ordered MnIn$_{0.5}$Ga$_{0.5}$ [P4/mmm, no. 123]
functional: AM05
mean density of states in a window of roughly ±0.2 eV centred on E$_F$: 0.476 states/eV per atom
average electron speed at the Fermi level: 3.924 10⁵ m/s
spin polarization near E$_F$: -25.78 %
largest single-site spin moment (m$_{max}$): 2.496 Bohr magnetons

CdAg [P4/nmm, no. 129]
functional: r²SCAN
mean density of states in a window of roughly ±0.2 eV centred on E$_F$: 0.250 states/eV per atom
average electron speed at the Fermi level: 13.13 10⁵ m/s
Drude plasma energy ħω_p averaged over directions: 8.955 eV
intraband plasma energy for polarisation parallel to the basal plane: 9.179 eV
intraband plasma energy for polarisation parallel to the c axis: 8.491 eV
(ρλ)_avg over directions: 9.497 10⁻¹⁶ Ω m²

YAlGe [P$\bar{6}$2m, no. 189]
functional: sX-LDA
mean density of states in a window of roughly ±0.2 eV centred on E$_F$: 0.306 states/eV per atom

IrPt$_3$Rh$_4$ [R$\bar{3}$m, no. 166], at p = 1.5 GPa
functional: optB88-vdW
mean density of states in a window of roughly ±0.2 eV centred on E$_F$: 1.623 states/eV per atom

AuIn2Sn2Sb [R-3m]
functional: HSEsol
remark: doubtful
mean density of states in a window of roughly ±0.2 eV centred on E$_F$: 0.365 states/eV per atom

ZrAgGa [C2/m, no. 12]
functional: GGA-PBEsol
mean density of states in a window of roughly ±0.2 eV centred on E$_F$: 0.621 states/eV per atom
G$_{VRH}$: 39.29 GPa
E$_{Hill}$: 106.6 GPa
Drude plasma energy ħω_p averaged over directions: 3.410 eV
(ρλ)_avg over directions: 16.66 10⁻¹⁶ Ω m²
Poisson's ratio (Hill): 0.357

BaRuAs [P4/nmm, no. 129], (001)-plane biaxial strain: +2%
functional: WC
remark: doubtful: it relaxed to a cell whose proportions differ from the given one's by over 8%
mean density of states in a window of roughly ±0.2 eV centred on E$_F$: 0.751 states/eV per atom
total energy per atom referenced to zero strain: 6.345 meV per atom
⟨σ$_∥$⟩ (tension positive): 1.709 GPa

WNi$_3$Ga$_2$ [P4/mmm, no. 123]
functional: AM05
mean density of states in a window of roughly ±0.2 eV centred on E$_F$: 0.602 states/eV per atom

Au$_4$Pd$_3$ [I4/mmm, no. 139], at the lattice parameters of Au$_4$Cu$_3$
functional: HSE06
mean density of states in a window of roughly ±0.2 eV centred on E$_F$: 0.358 states/eV per atom

NiAuSn$_2$ [P$\bar{3}$m1, no. 164]
functional: HSE06
mean density of states in a window of roughly ±0.2 eV centred on E$_F$: 0.356 states/eV per atom
average electron speed at the Fermi level: 9.410 10⁵ m/s

VW2CN2 [Amm2], on the lattice of NbW2CN2
functional: GGA-PBEsol
mean density of states in a window of roughly ±0.2 eV centred on E$_F$: 0.391 states/eV per atom
Drude plasma energy ħω_p averaged over directions: 4.053 eV
(ρλ)_avg over directions: 12.47 10⁻¹⁶ Ω m²

Mn$_2$C [Pnnm, no. 58]
functional: PBEsol+SOC
mean density of states in a window of roughly ±0.2 eV centred on E$_F$: 0.586 states/eV per atom
largest single-site spin moment (m$_{max}$): 2.317 Bohr magnetons
largest orbital moment magnitude on any atom: 0.023 Bohr magnetons